First-principles data

With r2SCAN+U+rVV10, we obtain for VBr4 (space group P-42m) an electron effective mass in the ab plane of 4.5 m0 and an electron effective mass me* along the c direction of 6.9 m0.
Calculations on Y5PdSe4 (space group C2/m) with r2SCAN meta-GGA yield a bare Drude plasma energy of 2.51 eV, a smallest principal Drude plasma energy ħω_p of 1.78 eV, a first (lowest) plasmon energy of 12.52 eV, a LSPR quality factor −ε′/ε″ (λ = 633 nm) of 0.49, a solar absorptance of an opaque sample of 51 % and a visible transmittance T_vis at a film thickness of 10 nm of 61 %.
Calculations on Rh6InGa5 (space group Cmmm) with r2SCAN meta-GGA yield a ħω_p of 4.83 eV, a Fermi-surface rms average of vF of 5.98 ×10⁵ m/s, an electrical resistivity times electron MFP of 15.0 ×10⁻¹⁶ Ω m², a smallest principal plasma frequency of 4.76 eV, a maximum plasma energy ħω_p of 4.89 eV and a resistivity scaling figure of merit ρλ for the best axis of 14.5 ×10⁻¹⁶ Ω m².
Calculations on C11H10BrN3O (space group P-1) with r2SCAN+rVV10 yield a calculated smallest direct band-gap energy Eg,dir of 3.55 eV.
With r2SCAN meta-GGA, we obtain for Na3PaPu2N6 (space group C2/m) a volume per atom of 15.0 A^3/atom.
With r2SCAN meta-GGA, we obtain for CsSbF4 (space group Pbam) an electron band mass of 2.40 m0.
With r2SCAN+rVV10, we obtain for PuP2O6F2 (space group C2/m) an E_VBM − E_VBM(opposite spin) of 0.90 eV and a conduction band edge splitting ΔEc between spin channels of 0.97 eV.
With r2SCAN+U, we obtain for CuCoP2O7 (space group P1) an E above hull of 25 meV/atom and a mass density of 4.08 g/cc.
With r2SCAN meta-GGA, we obtain for Sc6GeAs2Te3 (space group C2/m) a number of 5p electrons per tellurium atom in filled states of 4.7 and a centre of gravity of the occupied Te 5p states with respect to the Fermi energy of -3.97 eV.
Calculations on BaMgPt (space group Pnma) with r2SCAN meta-GGA yield a calculated electronic band gap of 0.00 eV.
With r2SCAN meta-GGA, we obtain for Sr3Lu4O9 (space group R3) a density-of-states mass of conduction electrons of 0.43 m0, an effective density of states in the conduction band at room temperature of 7.1e+18 per cm³, an energy separation to the next conduction band of 1.38 eV, a hole mass of 2.9 m0, a DOS effective mass m*_DOS (holes) of 4.2 m0 and an effective density of states in the valence band at room temperature of 2.1e+20 per cm³.
With r2SCAN meta-GGA, we obtain for Mg2InSn3 (space group P4/mmm) a ρλ along the worst axis of 14.0 ×10⁻¹⁶ Ω m².
Calculations on La2IrPtZn4 (space group Amm2) with r2SCAN meta-GGA yield a R(450 nm) of 51 %, a R(550 nm) of 52 %, a R(633 nm) of 51 % and a R(650 nm) of 52 %.
Calculations on BaBe2MnCl8 (space group R-3) with r2SCAN+U yield an average atomic basin volume of barium from Bader analysis of 27.8 Å3, an average atomic basin volume of beryllium from Bader analysis of 1.8 Å3, an average atomic basin volume of manganese from Bader analysis of 11.5 Å3 and an average atomic basin volume of chlorine from Bader analysis of 28.1 Å3.
With r2SCAN meta-GGA, we obtain for La3Pd3Au (space group C2/m) a number of 5d electrons per lanthanum atom in filled states of 2.1, a centre of gravity of the occupied La 5d states with respect to the Fermi energy of -2.24 eV, a number of 4f electrons per lanthanum atom in filled states of 0.2, a centre of gravity of the occupied La 4f states with respect to the Fermi energy of -2.28 eV, a number of 4d electrons per palladium atom in filled states of 9.3 and a centre of gravity of the occupied Pd 4d states with respect to the Fermi energy of -3.12 eV.
With r2SCAN+rVV10, we obtain for (NH4)2CrO4 (space group C2/m) a number of 2p electrons per oxygen atom in filled states of 4.8 and a centroid of the occupied O 2p PDOS (E_VBM = 0) of -1.70 eV.
With r2SCAN meta-GGA, we obtain for KTcF8 (space group P4/nmm) a valence-band separation Ev1 − Ev2 of 0.00 eV.
Calculations on Sc2HfAl6 (space group P6/mmm) with r2SCAN meta-GGA yield an average interband ε₂ between 800 and 2500 nm of 28.
With r2SCAN+rVV10, we obtain for Na4Sr2GeP4 (space group Cc) an average atomic basin volume of sodium from Bader analysis of 10.9 Å3, an average atomic basin volume of strontium from Bader analysis of 19.6 Å3, an average atomic basin volume of germanium from Bader analysis of 16.2 Å3 and an average atomic basin volume of phosphorus from Bader analysis of 42.6 Å3.
Calculations on PtAu3 (space group I4/mmm) with r2SCAN meta-GGA yield a calculated electronic band gap of 0.00 eV.
Calculations on CrFeNi2 (space group I-4m2) with r2SCAN meta-GGA yield a shortest Cr–Ni bond length of 2.52 Å and a shortest Fe–Ni bond length of 2.52 Å.
Calculations on Ba2ZnSn (space group Fm-3m) with r2SCAN meta-GGA yield a C11 of 47.7 GPa, a C12 of 16.1 GPa and a C44 of 20.8 GPa.
With r2SCAN meta-GGA, we obtain for CuPdAsSe2 (space group Cmc21) a calculated electronic band gap of 0.00 eV.
Calculations on LaPd2P2 (space group P4/nmm) with r2SCAN meta-GGA yield a modulus of rigidity of 52.3 GPa, a Young's modulus of elasticity of 139 GPa, a Poisson's ratio ν of 0.32, a mass density of 7.62 g/cc, a bulk modulus (K) of 131 GPa and a universal elastic anisotropy index of 0.15.
Calculations on RbBrF2 (space group R-3m) with r2SCAN meta-GGA yield an E above hull of 0.0 meV/atom, an E_coh of 2.83 eV atom⁻¹ and a mass density of 3.13 g/cc.
Calculations on Co2NiRh (space group I4/mmm) with r2SCAN meta-GGA yield a Vzz at the Co nucleus of 0.92 ×10²¹ V/m², an EFG asymmetry (Co) of 0.00, a Co quadrupolar coupling constant CQ (absolute value) of 9.35 MHz, a highest ν_NQR(Co) of 2.00 MHz, a Vzz at the Ni nucleus of 1.71 ×10²¹ V/m² and an EFG asymmetry (Ni) of 0.00.
With r2SCAN meta-GGA, we obtain for La3YIn12 (space group P4/mmm) an interband contribution to ε2 at 0.5 eV of 53, an interband contribution to ε2 at 0.75 eV of 26, an interband contribution to ε2 at 1 eV of 43, an interband contribution to ε2 at 1.25 eV of 42, an interband contribution to ε2 at 1.5 eV of 38 and an interband contribution to ε2 at 2 eV of 22.
With r2SCAN meta-GGA, we obtain for La5AcN6 (space group C2/m) a volume per atom of 19.1 A^3/atom.
Calculations on K2TcO4 (space group C2/m) with r2SCAN meta-GGA yield a number of 3p electrons per potassium atom in filled states of 6.0, a centroid of the occupied K 3p PDOS (E_VBM = 0) of -14.04 eV, a number of 4d electrons per technetium atom in filled states of 4.4, a centroid of the occupied Tc 4d PDOS (E_VBM = 0) of -6.51 eV, a number of 2p electrons per oxygen atom in filled states of 4.8 and a centroid of the occupied O 2p PDOS (E_VBM = 0) of -4.64 eV.
Calculations on HfCoRuGa (space group F-43m) with r2SCAN meta-GGA yield an interband contribution to ε2 at 3 eV of 19 and an interband contribution to ε2 at 5 eV of 17.
With r2SCAN meta-GGA, we obtain for Sc5SiSe5 (space group C2/m) a C44 of 39.4 GPa, a C55 of 57.7 GPa, a C66 of 40.2 GPa, a C15 of -12.8 GPa, a C25 of 1.1 GPa and a C35 of 13.6 GPa.
Calculations on LaMg6Ni6 (space group Immm) with r2SCAN meta-GGA yield a wavelength of the reflectance dip of 470 nm and a reflectivity at the dip of 49 %.